Computed values

ordered Ta0.5Nb0.5N (Pmm2, #25), +2.4% biaxial strain parallel to (100), zero out-of-plane strain by PBE → electronic DOS in a window of about ±0.4 eV centered on the Fermi energy 0.099 states/eV per atom, E(ε) − E(0) 29.22 meV/atom, mean in-plane stress σ∥ (positive = tensile) 17.12 GPa
HfZr2Nb2O10 (R-3m, #166), +2% biaxial strain parallel to (0001), zero out-of-plane strain by PBE (remark: doubtful) → electronic DOS in a window of about ±0.4 eV centered on the Fermi energy 0.527 states/eV per atom